DFT results

Crystal; Space group; Case; Functional; Remark; Result
ZrTi3Mo4Si8; #5; uniaxial ε_[100] = -2.25%, ε⊥ = 0; GGA-PBEsol; -; "mean distance to the nearest neighbour 2.553 Å; shortest distance from Mo to its first shell of neighbours 2.525 Å; longest distance from Mo to its first shell of neighbours 2.957 Å"
HfGeSi4N8; Pm; -; HSE06@PBE; -; calculated band gap 4.2 eV
ZnCd2Se2Te; P3m1; -; GGA-PBEsol; -; hole mass (harmonic mean over directions) 0.155 m_e
LaBiAl2O6; P42/mcm; -; HSE; doubtful: it includes the strain energy of another functional's geometry; energy relative to the I-42m order 3.676 meV/atom